Simulation summary

* RhCu2 in Immm, No. 71: MS1 electronic density of states near the Fermi level (within about 0.2 eV) 1.038 states/eV per atom, average v_F 3.199 10⁵ m/s
* Nb6WZn in I4/mmm, No. 139: WC electronic density of states near the Fermi level (within about 0.2 eV) 1.098 states/eV per atom
* Ti3Pt4 in I4/mmm, +1.6% uniaxial strain along [100], other dimensions held: BEEF-vdW electronic density of states near the Fermi level (within about 0.2 eV) 0.859 states/eV per atom, E_strained − E_unstrained 2.193 meV per atom, axial stress under uniaxial loading (tensile positive) 3.060 GPa
* Hg2Be3S5 in R3m, No. 160: PET-OMat-S (machine-learned potential) volume 18.8 Å3/atom
* CsCdClBr2 in P21/m, No. 11: MACE-MPA-0 (machine-learned potential) volume 38.1 Å3/atom
* SrAgBi in P63mc, on the lattice of CaAgBi: DFT-LDA (remark: without LO-TO splitting) highest Γ-point phonon frequency 164 cm⁻¹
* Na2CaPbCl6 in R3, No. 146: r²SCAN+rVV10 E_form -2.11 eV atom⁻¹
* Hg4SSeTe2 in Amm2, No. 38: r²SCAN50 calculated direct band gap 2.120 eV
* Ga3AlP2Sb2 in P3m1, No. 156: r2SCAN meta-GGA volume 24.5 Å3/atom
* CaHg in Cmcm, on the lattice of CaZn: GGA-PBEsol softest optical mode frequency at q = 0 (negative if unstable) 50.63 cm⁻¹
* PbZrO3 in Ima2, No. 46: r2SCAN meta-GGA (remark: without LO-TO splitting) highest Γ-point phonon frequency 772 cm⁻¹
* Mg2SiGeBi4 in I-4, on the lattice of Mg2SiGeSb4: GGA-PBEsol (remark: without LO-TO splitting) highest Γ-point phonon frequency 327 cm⁻¹
* RbCsTl2BrCl3 in Pm, No. 6: GGA-PBEsol softest optical mode frequency at q = 0 (negative if unstable) 21.85 cm⁻¹, direction-averaged optical dielectric constant 3.320, polarization-averaged long-wavelength refractive index 1.822
* Cd3ZnSe3Te in P3m1, No. 156: GGA-PBEsol elastic stiffness c13 35.11 GPa, elastic stiffness c33 87.98 GPa, elastic stiffness c44 13.92 GPa, ν_H 0.352, isotropic aggregate V_P 3.606 km s⁻¹, shear sound speed (polycrystalline) 1.721 km s⁻¹
* Mg2HgO3 in C2/m, No. 12: r2SCAN meta-GGA volume 11.8 Å3/atom
* MgGa2SiN4 in I-42m, No. 121: r2SCAN meta-GGA Voigt–Reuss–Hill shear modulus 111.8 GPa, polycrystalline Young's modulus (Hill) 281.5 GPa, elastic stiffness c11 300.9 GPa, elastic stiffness c12 136.0 GPa, elastic stiffness c13 158.5 GPa